Calculated properties

amorphous-phase Ga<sub>2</sub>O<sub>3</sub>, Ga atom (neighbours O at 1.81, 1.87 and 1.90 Å; H at 1.59 Å; nearest metal Ga at 3.12 Å; 1.59 Å from the defect) at an O vacancy holding one H (charge +1; as H on metal; the missing O was bonded to 3 Ga; nearest metals Ga at 2.0 Å, Ga at 2.0 Å, Ga at 2.2 Å, Ga at 3.1 Å and Ga at 3.3 Å) by LAK ΔSCF on r²SCAN geometries (remark: not checked against measurements; a learned potential made the glass; without the cell's charged background, about 0.2 eV higher per unit of positive charge) => core-level Ga 2p binding-energy shift (relative to its element's mean in the defect-free film) 0.02 eV
Si<sub>3</sub>N<sub>4</sub>/GaN structure with polar interfaces, Ga atom (bonded to 4 N at 1.94 to 1.97 Å; 3.6 Å from the defect's centre; 4.0 Å into the GaN from the interface at the N face (000-1) of GaN) at interstitial H (charge +1; 5.2 Å into the GaN from the interface at the N face (000-1) of GaN) in a stack by PBEsol ΔSCF on HSE06 geometries (remark: atoms' shifts narrowly missed their lab check; one small model of the interface) => core-level Ga 2p binding-energy shift (relative to the mean line inside the GaN without the defect) 0.47 eV, initial-state part of the Ga 2p shift (relative to the mean line inside the GaN without the defect) 0.47 eV, final-state (screening) part of the Ga 2p shift (relative to the mean line inside the GaN without the defect) 0.00 eV
gallium nitride (GaN), gallium self-interstitial neighboring gallium-site indium (Ga<sub>i</sub>–In<sub>Ga</sub>), charge +1, atom: Ga with 3 N at 1.90 to 2.13 Å and 5 Ga at 2.24 to 2.64 Å, part of the defect by r²SCAN ΔSCF (remark: such values missed their lab check, which had only other elements) => core-level Ga 2p binding-energy shift (relative to the perfect crystal) 0.45 eV, initial-state part of the Ga 2p shift (relative to the perfect crystal) 0.98 eV, final-state (screening) part of the Ga 2p shift (relative to the perfect crystal) -0.53 eV
Al<sub>2</sub>SiO<sub>5</sub>/GaN(0001), Ga atom (bonded to 3 N at 1.91 to 1.94 Å and 1 Cl at 2.19 Å; bonded to the added Cl; 1.1 Å into the GaN from the interface at the Ga face (0001) of GaN) at a Ga dangling bond (backed by three N) with added Cl (charge 0; 0.1 Å into the GaN from the interface at the Ga face (0001) of GaN) in a stack by r²SCAN ΔSCF on HSE06 geometries (remark: atoms' shifts narrowly missed their lab check; one small model of the interface; includes a wider rearrangement of the stack) => core-level Ga 2p binding-energy shift (relative to the same atom without the defect) 0.72 eV
non-crystalline In–Ga–Zn oxide with [In]:[Ga]:[Zn] = 1:2:1, Ga atom (with a share of the trapped electrons; neighbours O at 1.88, 1.97 and 2.03 Å; nearest metal Zn at 2.71 Å; 1.57 Å from the defect) at an O vacancy (charge 0; the missing O was bonded to 1 In, 1 Ga and 1 Zn; nearest metals Ga at 1.6 Å, Zn at 1.8 Å, In at 2.5 Å, Zn at 3.2 Å and Ga at 3.3 Å) by HSE06 ΔSCF on r²SCAN geometries (remark: not checked against measurements; a learned potential made the glass) => core-level Ga 2p binding-energy shift (relative to its element's mean in the defect-free film) -0.45 eV
a-InGaO (In:Ga = 1:1), Ga atom (neighbours O at 1.82, 1.83 and 1.86 Å; H at 1.60 Å; nearest metal Ga at 3.13 Å; 1.6 Å from the defect) at an O vacancy with one H 2.1 Å away (charge -1; as H on metal; the missing O was bonded to 3 Ga; the metals nearest to the vacant site are Ga at 1.7 Å, In at 1.7 Å, Ga at 2.7 Å, Ga at 3.3 Å and Ga at 3.4 Å) by r²SCAN ΔSCF (remark: not checked against measurements; a learned potential made the glass; metals trap two of the electrons, and in HSE06 such forms are almost never as stable as charge +1; includes a lasting rearrangement of the glass; without the cell's charged background, about 0.2 eV higher per unit of positive charge) => core-level Ga 2p binding-energy shift (relative to its element's mean in the defect-free film) -0.30 eV
amorphous In-Ga oxide (In:Ga = 1:2), Ga atom (neighbours O at 1.89, 1.96, 2.00 and 2.01 Å; H at 1.63 Å; nearest metal Ga at 2.96 Å; 1.63 Å from the defect) at interstitial H (charge -1; as H on metal; nearest metals Ga at 1.6 Å, Ga at 1.8 Å, Ga at 2.9 Å, Ga at 3.1 Å and In at 3.2 Å) by r²SCAN ΔSCF (remark: not checked against measurements; a learned potential made the glass; usually not the lowest form at this charge; includes a lasting rearrangement of the glass; without the cell's charged background, about 0.2 eV higher per unit of positive charge) => core-level Ga 2p binding-energy shift (relative to its element's mean in the defect-free film) -0.20 eV
amorphous In-Ga oxide (In:Ga = 2:1), Ga atom (neighbours O at 1.88, 1.89, 1.91, 1.92 and 2.15 Å; nearest metal Ga at 2.96 Å), defect-free, quenched sample 7 by HSE06 ΔSCF on r²SCAN geometries (remark: not checked against measurements; a learned potential made the glass) => core-level Ga 2p binding-energy shift (relative to its element's mean in the defect-free film) -0.44 eV
SiO<sub>2</sub> on InGaZnO<sub>4</sub> (both amorphous), Ga atom (bonded to 4 O at 1.82 to 1.95 Å; 3.2 Å from the defect's centre; 3.3 Å into the amorphous InGaZnO4 from the interface) at an O vacancy with 2 N in place of 2 O beside it (charge +2; 1.1 Å into the amorphous InGaZnO4 from the interface) in a stack by HSE06 ΔSCF (remark: atoms' shifts narrowly missed their lab check; one small model of the interface; includes a wider rearrangement of the stack; an unsure alignment) => core-level Ga 2p binding-energy shift (relative to the mean line inside the amorphous InGaZnO4 without the defect) 0.65 eV
SiO<sub>2</sub>/GaN structure with polar interfaces, Ga atom (bonded to 4 N at 1.89 to 1.92 Å; 1.9 Å from the defect's centre; 1.5 Å into the GaN from the interface at the N face (000-1) of GaN) at an N dangling bond (backed by three Ga) (charge 0; spin moment 1 μB; 1.1 Å into the GaN from the interface at the N face (000-1) of GaN) in a stack by r²SCAN ΔSCF on HSE06 geometries (remark: atoms' shifts narrowly missed their lab check; one small model of the interface; the mean of any spin-split line) => core-level Ga 2p binding-energy shift (relative to the mean line inside the GaN without the defect) -0.17 eV
non-crystalline In–Ga–Zn oxide with [In]:[Ga]:[Zn] = 2:1:1, Ga atom (with a share of the trapped electrons; neighbours O at 1.96, 2.00, 2.03 and 2.22 Å; nearest metal Ga at 2.48 Å; 1.63 Å from the defect) at an O vacancy holding one H (charge -1; as H on metal; the missing O was bonded to 1 In, 2 Ga and 1 Zn; nearest metals Ga at 1.6 Å, Ga at 1.6 Å, Zn at 2.1 Å, In at 2.1 Å and In at 3.7 Å) by LAK ΔSCF on r²SCAN geometries (remark: not checked against measurements; a learned potential made the glass; it may ionize in a larger cell; metals trap two of the electrons, and in HSE06 such forms are almost never as stable as charge +1; without the cell's charged background, about 0.2 eV higher per unit of positive charge) => core-level Ga 2p binding-energy shift (relative to its element's mean in the defect-free film) -0.14 eV
non-crystalline In–Ga–Zn oxide with [In]:[Ga]:[Zn] = 1:4:1, Ga atom (neighbours O at 1.88, 1.89 and 1.93 Å; H at 1.53 Å; nearest metal Ga at 2.87 Å; 1.53 Å from the defect) at an O vacancy holding one H (charge -1; as H on metal; the missing O was bonded to 3 Ga; nearest metals Ga at 1.7 Å, Ga at 1.7 Å, Ga at 1.7 Å, Ga at 3.5 Å and Ga at 3.7 Å) by HSE06 ΔSCF on r²SCAN geometries (remark: not checked against measurements; a learned potential made the glass; metals trap two of the electrons, and in HSE06 such forms are almost never as stable as charge +1; without the cell's charged background, about 0.2 eV higher per unit of positive charge) => core-level Ga 2p binding-energy shift (relative to its element's mean in the defect-free film) -0.75 eV
non-crystalline In–Ga–Zn oxide with [In]:[Ga]:[Zn] = 3:2:1, metal with a share of the trapped electrons at an O vacancy holding one H (charge -1; with two electrons trapped on metals) by r²SCAN ΔSCF (remark: not checked against measurements; a learned potential made the glass; without the cell's charged background, about 0.2 eV higher per unit of positive charge; most sites may ionize in a larger cell; some sites include a lasting rearrangement of the glass; most sites are probably less stable than at charge +1) => core-level Ga 2p binding-energy shift (relative to its element's mean in the defect-free film, mean over 18 sites where that is Ga) -0.44 eV, core-level Ga 2p binding-energy shift (relative to its element's mean in the defect-free film, lowest of 18 sites where that is Ga) -0.91 eV, core-level Ga 2p binding-energy shift (relative to its element's mean in the defect-free film, highest of 18 sites where that is Ga) 0.07 eV, core-level Ga 2p binding-energy shift (relative to its element's mean in the defect-free film, mean over the 13 sites where it's bonded to 3 O) -0.51 eV, core-level Ga 2p binding-energy shift (relative to its element's mean in the defect-free film, mean over the 3 sites where it's bonded to 4 O) -0.14 eV, core-level In 3d binding-energy shift (relative to its element's mean in the defect-free film, mean over 39 sites where that is In) -0.43 eV
a-InGaO (In:Ga = 1:5), Ga atom (with a share of the trapped electrons; neighbours O at 1.87 and 1.92 Å; H at 1.69 Å; nearest metal Ga at 2.47 Å; 1.69 Å from the defect) at an O vacancy with one H 2.8 Å away (charge -1; as H on metal; the missing O was bonded to 3 Ga; the metals nearest to the vacant site are Ga at 1.5 Å, Ga at 1.7 Å, Ga at 2.2 Å, Ga at 3.2 Å and Ga at 3.3 Å) by LAK ΔSCF on r²SCAN geometries (remark: not checked against measurements; a learned potential made the glass; metals trap two of the electrons, and in HSE06 such forms are almost never as stable as charge +1; without the cell's charged background, about 0.2 eV higher per unit of positive charge) => core-level Ga 2p binding-energy shift (relative to its element's mean in the defect-free film) -0.50 eV
zinc-blende GaP (F-43m), interstitial H next to interstitial H, charge 0, atom: Ga with 4 P at 2.35 to 2.40 Å, 2.2 Å from the defect by r²SCAN ΔSCF (remark: such values missed their lab check, which had only other elements; one k-point can split like atoms by about 0.3 eV) => core-level Ga 2p binding-energy shift (relative to the perfect crystal) 0.02 eV, initial-state part of the Ga 2p shift (relative to the perfect crystal) 0.01 eV, final-state (screening) part of the Ga 2p shift (relative to the perfect crystal) 0.01 eV
pseudomorphic Al<sub>0.25</sub>Ga<sub>0.75</sub>N layer on a GaN(0001) substrate, Ga atom (bonded to 3 N at 1.95 to 2.00 Å; 1.9 Å from the defect's centre; 3.5 Å into the GaN from the interface at the Ga face (0001) of GaN) at an N vacancy (charge 0; spin moment 1 μB; 4.2 Å into the GaN from the interface at the Ga face (0001) of GaN) in a stack by HSE06 ΔSCF (remark: atoms' shifts narrowly missed their lab check; one small model of the interface; the alloy is an ordered stand-in; the mean of any spin-split line) => core-level Ga 2p binding-energy shift (relative to the mean line inside the GaN without the defect) -0.21 eV
amorphous Ga-Zn oxide (Ga:Zn = 5:1), Ga atom (neighbours O at 1.78, 1.79 and 1.83 Å; H at 1.70 Å; nearest metal Ga at 2.90 Å; 1.7 Å from the defect) at an O vacancy holding one H (charge +1; as H on metal; the missing O was bonded to 2 Ga and 1 Zn; nearest metals Ga at 2.0 Å, Ga at 2.0 Å, Zn at 2.6 Å, Ga at 3.1 Å and Ga at 3.3 Å) by LAK ΔSCF on r²SCAN geometries (remark: not checked against measurements; a learned potential made the glass; without the cell's charged background, about 0.2 eV higher per unit of positive charge) => core-level Ga 2p binding-energy shift (relative to its element's mean in the defect-free film) 0.22 eV
Al<sub>2</sub>O<sub>3</sub> on InGaZn<sub>4</sub>O<sub>7</sub> (both amorphous), Ga atom (bonded to 4 O at 1.83 to 1.90 Å; 3.0 Å from the defect's centre; 3.5 Å into the amorphous InGaZn4O7 from the interface) at an O vacancy (charge +2; 1.0 Å into the amorphous InGaZn4O7 from the interface) in a stack by PBEsol ΔSCF on HSE06 geometries (remark: atoms' shifts narrowly missed their lab check; one small model of the interface; includes a wider rearrangement of the stack) => core-level Ga 2p binding-energy shift (relative to the same atom without the defect) -0.04 eV, initial-state part of the Ga 2p shift (relative to the same atom without the defect) 0.04 eV, final-state (screening) part of the Ga 2p shift (relative to the same atom without the defect) -0.08 eV
gallium arsenide (GaAs), arsenic-site carbon neighboring an arsenic-on-gallium antisite (CAs–AsGa), charge +1, atom: Ga with 1 C at 2.12 Å and 3 As at 2.50 to 2.52 Å, 2.1 Å from the defect by r²SCAN ΔSCF (remark: such values missed their lab check, which had only other elements; one k-point can split like atoms by about 0.3 eV) => core-level Ga 2p binding-energy shift (relative to the perfect crystal) 0.26 eV, initial-state part of the Ga 2p shift (relative to the perfect crystal) 0.20 eV, final-state (screening) part of the Ga 2p shift (relative to the perfect crystal) 0.06 eV
a-GaZnO (Ga:Zn = 1:2), Ga atom (with a share of the trapped electrons; neighbours O at 1.86, 1.87 and 1.99 Å; nearest metal Zn at 2.44 Å; 2.39 Å from the defect) at interstitial H (charge -1; as a hydroxyl; nearest metals Ga at 2.4 Å, Zn at 2.5 Å, Zn at 2.5 Å, Zn at 2.7 Å and Zn at 2.7 Å) by LAK ΔSCF on r²SCAN geometries (remark: not checked against measurements; a learned potential made the glass; metals trap two of the electrons, and in HSE06 such forms are almost never as stable as charge +1; includes a lasting rearrangement of the glass; without the cell's charged background, about 0.2 eV higher per unit of positive charge) => core-level Ga 2p binding-energy shift (relative to its element's mean in the defect-free film) -0.57 eV
aluminum nitride (AlN), aluminum-site titanium neighboring aluminum-site gallium (TiAl–GaAl), charge +1, atom: Ga with 4 N at 1.93 to 1.99 Å, part of the defect by r²SCAN ΔSCF (remark: such values missed their lab check, which had only other elements) => core-level Ga 2p binding-energy shift (relative to Ga on Al's site at charge 0) 0.58 eV, initial-state part of the Ga 2p shift (relative to Ga on Al's site at charge 0) 0.61 eV, final-state (screening) part of the Ga 2p shift (relative to Ga on Al's site at charge 0) -0.03 eV
Si<sub>3</sub>N<sub>4</sub>/Al<sub>0.25</sub>Ga<sub>0.75</sub>N structure with polar interfaces, Ga atom (bonded to 1 H at 1.55 Å and 3 N at 1.98 to 1.99 Å; bonded to the added H; 0.7 Å into the Al0.25Ga0.75N from the interface at the metal face (0001) of Al0.25Ga0.75N) at interstitial H (charge -1; 0.9 Å into the amorphous Si3N4 from the interface at the metal face (0001) of Al0.25Ga0.75N) in a stack by HSE06 ΔSCF (remark: atoms' shifts narrowly missed their lab check; one small model of the interface; a bond of the stack has broken) => core-level Ga 2p binding-energy shift (relative to the mean line inside the Al0.25Ga0.75N without the defect) -0.82 eV
non-crystalline In–Ga–Zn oxide with [In]:[Ga]:[Zn] = 3:1:1, Ga atom (neighbours O at 1.83, 1.84 and 1.86 Å; H at 1.54 Å; nearest metal In at 2.94 Å; 1.54 Å from the defect) at an O vacancy with one H 3.4 Å away (charge -1; as H on metal; the missing O was bonded to 2 In, 1 Ga and 1 Zn; the metals nearest to the vacant site are In at 1.9 Å, In at 1.9 Å, In at 2.5 Å, Zn at 2.5 Å and Ga at 3.3 Å) by LAK ΔSCF on r²SCAN geometries (remark: not checked against measurements; a learned potential made the glass; metals trap two of the electrons, and in HSE06 such forms are almost never as stable as charge +1; without the cell's charged background, about 0.2 eV higher per unit of positive charge) => core-level Ga 2p binding-energy shift (relative to its element's mean in the defect-free film) -0.62 eV
a-GaZnO (Ga:Zn = 2:1), Ga atom (neighbours O at 1.81, 1.83, 1.89 and 1.92 Å; nearest metal Ga at 2.72 Å; 3.09 Å from the defect) at interstitial H (charge +1; as a hydroxyl; nearest metals Zn at 2.3 Å, Ga at 2.4 Å, Zn at 2.8 Å, Ga at 3.0 Å and Ga at 3.1 Å) by HSE06 ΔSCF on r²SCAN geometries (remark: not checked against measurements; a learned potential made the glass; without the cell's charged background, about 0.2 eV higher per unit of positive charge) => core-level Ga 2p binding-energy shift (relative to its element's mean in the defect-free film) 0.78 eV
a-GaZnO (Ga:Zn = 1:5), Ga atom (neighbours O at 1.80, 1.85, 1.88 and 1.90 Å; nearest metal Zn at 3.07 Å; 2.41 Å from the defect) at interstitial H (charge +1; as a hydroxyl; nearest metals Ga at 2.4 Å, Zn at 2.4 Å, Zn at 2.5 Å, Ga at 2.6 Å and Zn at 2.7 Å) by HSE06 ΔSCF on r²SCAN geometries (remark: not checked against measurements; a learned potential made the glass; without the cell's charged background, about 0.2 eV higher per unit of positive charge) => core-level Ga 2p binding-energy shift (relative to its element's mean in the defect-free film) 0.34 eV
amorphous InGaZnO<sub>4</sub> generated with a cooling rate of 3 K/ps, metal with a share of the trapped electrons at interstitial H (charge -1; with two electrons trapped on metals) by HSE06 ΔSCF on r²SCAN geometries (remark: not checked against measurements; a learned potential made the glass; without the cell's charged background, about 0.2 eV higher per unit of positive charge; some sites may ionize in a larger cell; most sites include a lasting rearrangement of the glass; most sites are probably less stable than at charge +1) => core-level Ga 2p binding-energy shift (relative to its element's mean in the defect-free film, mean over 11 sites where that is Ga) -0.49 eV, core-level Ga 2p binding-energy shift (relative to its element's mean in the defect-free film, lowest of 11 sites where that is Ga) -1.18 eV, core-level Ga 2p binding-energy shift (relative to its element's mean in the defect-free film, highest of 11 sites where that is Ga) -0.10 eV, core-level Zn 2p binding-energy shift (relative to its element's mean in the defect-free film, mean over 6 sites where that is Zn) -0.10 eV, core-level Zn 2p binding-energy shift (relative to its element's mean in the defect-free film, lowest of 6 sites where that is Zn) -0.28 eV, core-level Zn 2p binding-energy shift (relative to its element's mean in the defect-free film, highest of 6 sites where that is Zn) 0.07 eV
alpha-quartz SiO<sub>2</sub>, lithium interstitial defect neighboring silicon-site gallium (Li<sub>i</sub>–Ga<sub>Si</sub>), charge 0, atom: Ga with 4 O at 1.78 to 1.86 Å, part of the defect by PBEsol ΔSCF on r²SCAN geometries (remark: such values missed their lab check, which had only other elements) => core-level Ga 2p binding-energy shift (relative to Ga on Si's site at charge -1) 1.33 eV
non-crystalline In–Ga–Zn oxide with [In]:[Ga]:[Zn] = 3:1:2, Ga atom (with a share of the trapped electrons; neighbours O at 1.91, 1.91 and 1.93 Å; nearest metal Zn at 2.42 Å; 1.98 Å from the defect) at an O vacancy holding one H (charge -1; as H on metal; the missing O was bonded to 1 In, 1 Ga and 2 Zn; nearest metals Ga at 2.0 Å, Zn at 2.1 Å, Zn at 2.1 Å, In at 2.5 Å and Ga at 3.3 Å) by LAK ΔSCF on r²SCAN geometries (remark: not checked against measurements; a learned potential made the glass; it may ionize in a larger cell; metals trap two of the electrons, and in HSE06 such forms are almost never as stable as charge +1; without the cell's charged background, about 0.2 eV higher per unit of positive charge) => core-level Ga 2p binding-energy shift (relative to its element's mean in the defect-free film) -0.69 eV